| crystal | symmetry | system | functional | remark | result |
|---|---|---|---|---|---|
| Cd2Zn5Te7 | P1 | substitutional mercury impurity at the zinc site (site 2 of 5), 1 in 10 | HSEsol | - | calculated widest band gap in the vicinity of the Fermi level 1.596 eV; calculated energy gap between occupied and unoccupied states 1.596 eV |
| Na5InS4 | P21/m | Al substituting for In, 1 in 4 | MACE-MPA-0 (machine-learned potential) | - | substitution energy E_sub -1.40 eV |
| Zn6S3Se2Te | Cm | neutral tellurium interstitial, 36-atom cell, from the pure elements | LDA | doubtful: it includes the strain energy of another functional's geometry | formation energy E_f 2.48 eV |
| Cd3HgS2Te2 | R3m | substitutional chlorine impurity at the sulfur site (next to 4 Cd), 1 in 8 | HSE06 | - | calculated widest band gap in the vicinity of the Fermi level 0.372 eV; calculated energy gap between occupied and unoccupied states 0.000 eV |
| Cd2Mn3O8 | C2/m | - | HISS | not the ground state | net magnetic moment μ 0.69 μ_B/atom |
| Ba3ZnInGe2 | C2/c | - | SOGGA | doubtful: it includes the strain energy of another functional's geometry | energy relative to the composition-weighted average of Ba3Zn2Ge2 and Ba3In2Ge2 in their Immm forms 4.950 meV/atom |
| Co2PtTe6(10-10) slab | P-31m | 11.6 Å film | BEEF-vdW | - | D(E) averaged from about 0.2 eV below to about 0.2 eV above EF 0.648 states/eV per atom |
| Mg4PdBi | C2/c | - | PET-OMat-S (machine-learned potential) | - | min. optical phonon freq. at Γ (imag. as negative) 16.96 cm-1 |
| CrAl | Imma | - | MACE-MPA-0 (machine-learned potential) | - | ΔHf -0.10 eV per atom |
| TiTa2Nb2 | C2/m | (100) surface, 20.0 Å film | LDA | doubtful: it includes the strain energy of another functional's geometry | surface energy γ 3.08 J/m^2 |
| Ni3Sb2As2 | P2_1/c | - | PBEsol | - | ΘD (elastic) 306.9 K |
| Lu2S2Te(010) slab | Immm | 10.4 Å film | PBEsol | - | conduction band minimum below the vacuum level 3.72 eV |
| BiInSb2Te6 | Pm | - | r2SCAN+D3(BJ) | - | unit-cell parameter a 7.423 Å; unit cell dimension b 4.301 Å; c lattice constant 10.58 Å; ρ 6.726 g/cm^3; average nearest-neighbour interatomic distance 2.998 Å; conventional-cell β 103.0 degrees |
| HfZrSe3Te | Pm | neutral vacant tellurium site (next to 2 Hf and 1 Zr), 24-atom cell | LDA | doubtful: the moment doesn't fit the electron count, so bands are partly filled on this k-mesh | net spin magnetization integrated over the cell 0.559 Bohr magnetons; highest spin moment of any atom 0.082 Bohr magnetons |
| Sc5CuZn4 | P4/mmm | (101) surface, 9.6 Å film | HSE06 | - | D(E) averaged from about 0.2 eV below to about 0.2 eV above EF 0.604 states/eV per atom |
| Pt5Se6Te4 | P-1 | - | MVS | - | D(E) averaged from about 0.4 eV below to about 0.4 eV above EF 0.255 states/eV per atom |
| Sc4Co2Cu(0001) slab | R-3m | 14.1 Å film | SG4 | - | D(E) averaged from about 0.2 eV below to about 0.2 eV above EF 0.802 states/eV per atom |
| Pb8Bi4I3Br | R-3m | - | r2SCAN | - | ΔHf -0.36 eV per atom |
| MgSO4 | Pmn2_1 | substitutional lithium impurity at the magnesium site, 1 in 4 | HSE06 | doubtful: this method may have relaxed the cell to another structure than the given one | calculated widest band gap in the vicinity of the Fermi level 6.444 eV; calculated energy gap between occupied and unoccupied states 0.866 eV |
| CsSnF2Br | Cm | (010) surface, 3.6 Å film | PBEsol | - | conduction band minimum below the vacuum level 2.52 eV |
| CdHgZn2S4 | P-42m | neutral antisite mercury on the zinc sublattice, 32-atom cell, from the pure elements | SevenNet-l3i5 (machine-learned potential) | - | formation energy E_f 1.39 eV |
| RhPt3In | Cmcm | (001) surface, 3.9 Å film | HSE06 | - | calculated band gap 0.00 eV |
| CdSnS2 | P4/mmm | - | rev-vdW-DF2 | - | D(E) averaged from about 0.4 eV below to about 0.4 eV above EF 0.157 states/eV per atom |
| BaScIrO6 | P312 | neutral H interstitial, 27-atom cell | HLE17 | - | D(E) averaged from about 0.4 eV below to about 0.4 eV above EF 0.349 states/eV per atom; spin polarization P close to the Fermi level 77.32 %; net spin magnetization integrated over the cell 7 Bohr magnetons; highest spin moment of any atom 1.198 Bohr magnetons |